Computed values

Calculations on an O atom (bonded to 1 In, 1 Ga and 2 Zn; 3.31 Å from the defect) at an O vacancy (charge 0; the missing O was bonded to 1 In, 1 Ga and 1 Zn; nearest metals Ga at 1.5 Å, Zn at 1.8 Å, In at 1.8 Å, In at 3.4 Å and Zn at 3.4 Å) in melt-quenched amorphous InGaZnO₄ (quench rate 3 K/ps) with LAK on r2SCAN geometries (remark: such values missed their lab check; a learned potential made the glass) yield a ¹⁷O NMR quadrupolar coupling parameter C_Q of 2.73 MHz.